Calculated properties

| formula | symmetry | case | theory | remark | result |
|---|---|---|---|---|---|
| triclinic Mg3CdTi4N8 | #1 | - | PET-OMat-S+D3(BJ) (machine-learned potential) | - | Debye temperature from elastic constants 506.3 K |
| hexagonal vanadium monosulfide | #187 | neutral vanadium vacancy (Vac_V), S-rich case, periodic cell with 36 atoms | hybrid DFT (HSE06) | doubtful: it includes the strain energy of another functional's geometry | energy of formation -1.33 eV |
| orthorhombic Ti2Ru3RhAl2 | #25 | neutral Ru vacancy (V_Ru) (next to 2 Al and 6 Ti), 32-site supercell, all Δμ = 0 relative to the elemental phases | hybrid DFT (HSE06) | doubtful: it includes the strain energy of another functional's geometry | energy of formation 3.43 eV |
| rhombohedral Bi2SbTe | #166 | (10-10) surface, film thickness 6.6 Å | hybrid DFT (HSE06) | doubtful: it includes the strain energy of another functional's geometry | γ_surf 0.39 J/m2 |
| trigonal AlGa3S4F4 | #156 | - | PET-MAD-S 1.6+D3(BJ) (machine-learned potential) | - | polycrystalline shear modulus in the Voigt-Reuss-Hill approximation 21.58 GPa; Hill-averaged Young's modulus 54.43 GPa; elastic stiffness coefficient c11 100.7 GPa; elastic stiffness coefficient c12 36.14 GPa; elastic stiffness coefficient c13 17.87 GPa; elastic stiffness coefficient c33 39.90 GPa |
| CaPdAuGa2 | - | (100)-oriented film, thickness: approx. 8 Å, indexing: ordered cell | HSEsol | - | electron work function 3.90 eV |
| rhombohedral Cu4Al3 | #160 | - | DFT-PBEsol | - | mean density of states in a window of roughly ±0.2 eV centred on E_F 0.235 states/eV per atom |
| NiCu | P63/mmc | - | r²SCAN+rVV10 | - | mean density of states in a window of roughly ±0.4 eV centred on E_F 1.071 states/eV per atom |
| orthorhombic Sr3GeO | #62 | (001) surface, film thickness 3.5 Å | PBEsol+D3 | - | CBM depth below vacuum 1.23 eV |
| orthorhombic Cd2HgS3 | #36 | (010) surface, film thickness 7.2 Å | TM | - | IP 5.83 eV |
| CoNi4Si10 | C2/m | neutral Ni vacancy (site 2 of 2), 45-atom cell | DFT (r2SCAN) | - | average displacement of first-nearest-neighbor atoms away from the defect site -0.108 Å; largest host-atom relaxation distance 0.142 Å |
| Ta2PdSe6 | C2/m | Cl substituting for Se (site 3 of 3), 1 in 30 | r²SCAN+D3(BJ) | - | unit-cell edge length a 12.55 Å; cell parameter along the b axis 3.386 Å; lattice parameter c 10.47 Å; avg. dopant–NN distance (3 neighbors) 2.668 Å; relative change in mean atomic volume -0.170 % |